Computed values

formula & space group & case & method & remark & result \\
\hline
Rh(Me-amd)(CO)2 adsorbed on Rh(111) precovered with 15.9 Zn per nm² & - & 1.57 nm² cell, Me-amd: N,N'-dimethylacetamidinate & r2SCAN+rVV10//rev-vdW-DF2 & the same calculation in rev-vdW-DF2 missed its lab check on clean surfaces; a ligand is bound by another atom than usual; the slab's lower magnetic state isn't used & change in adsorption energy from the clean surface (positive if weaker) 2.49 eV \\
clean Si(111)-2 × 2 bearing adatoms & - & band of the Si-Ge stretch of GeH3 bonded to Si (mixed with the motion of the slab's own bonds; 2 modes per cell) at the reacting site after the step Ge2H6(g) → GeH3* + GeH3* (at an adatom and the nearest rest atom (bare Si and bare Si)), computational cell 1.5 nm² in area & rev-vdW-DF2 & the product may have lower forms & mean length of the stretching bonds 2.398 Å \\
second transition state in the aqueous cleavage of the Si-O bond of Si(OH)3-OH by OH⁻ & - & 1 further explicit water, etchant at 1 mol/L, associative path; at this point: Si-O breaks and H transfer & ωB97M-V/SMD//B3LYP-D4 & - & Si-O Wiberg bond order (bond to the leaving group) 0.23; intrinsic atomic orbital charge on the central Si 1.89 e; intrinsic atomic orbital charge on the leaving O -0.98 e \\
aqueous conversion of [Cd(C3H4N2)2(H2O)4]²⁺ (octahedral, singlet, ligand bound by 2 ring N, protonated at ring N ×2) to [Cd(C3H4N2)2(H2O)5]²⁺ (pentagonal bipyramidal, singlet, ligand bound by 2 ring N, protonated at ring N ×2) & - & balanced by liquid water; ligand, in any protonation state: imidazole & LC-ωPBE-D3(BJ)/SMD//B3LYP-D4 with no outer waters & not checked against measurements & standard Gibbs energy change at 25 °C 16.5 kJ/mol \\
hafnon (hafnium(IV) silicate) & - & Ti$_\text{Hf}$ center, charge -2, spin 1, about Cs symmetry, nucleus: Si with 4 O at 1.60 to 1.63 Å, 3.53 Å from the atom with the most spin & DFT-HSE06 & - & net spin on the atom (in its Voronoi cell) 0.005 electrons; net s spin on the atom (in its PAW sphere) 0.001 electrons; net p spin on the atom (in its PAW sphere) 0.002 electrons; net d spin on the atom (in its PAW sphere) 0.001 electrons \\
NbAl$_{3}$ (niobium trialuminide) & No. 139 & Na dissolved, chemical potentials bounded by the elemental phases or spontaneous vacancy formation, competing compounds not considered & optB86b-vdW on r2SCAN geometries & the same calculation in r2SCAN missed its lab check; this route is in doubt & equilibrium activation energy of diffusion by Al vacancies, from its most stable site (Nb-rich) 2.88 eV; equilibrium activation energy of diffusion by Al vacancies, from its most stable site (Al-rich) 4.57 eV \\
bond-breaking step (CH$_{3}$)$_{3}$CNH$_{2}$* → CH$_{3}$C(CH$_{2}$)(CH$_{3}$)NH$_{2}$* + hydrogen adatom on molybdenum (110) with a preadsorbed CO density of 10.7 nm⁻² & - & slab area 1.12 × 10⁻¹⁴ cm² per cell & RPBE//rev-vdW-DF2 & any barrier to entering the layer is left out & energy of the transition state relative to the gas-phase reactant 3.21 eV \\
amorphous oxide with a metal composition of In:Ga:Zn = 1:4:1 & - & O atom (bonded to 3 Ga at 1.81 to 1.93 Å), pristine, quenched model 8 & r2SCAN with semicore states & such values missed their lab check; a learned potential made the glass & quadrupole coupling C_Q of ¹⁷O 4.84 MHz \\